When an oxygen divacancy (VO–VO) in rock-salt MgO (charge +1, spin 1/2, about D2h symmetry, nucleus: Mg with 5 O at 2.05 to 2.10 Å, 3.09 Å from the atom with the most spin, mean of 4 alike) is calculated with HSE (remark: the isotropic part lacks core polarization), the principal ²⁵Mg hyperfine value (smallest in size) is -6.84 MHz, the principal ²⁵Mg hyperfine value (middle in size) is -6.85 MHz and the principal ²⁵Mg hyperfine value (largest in size) is -9.70 MHz.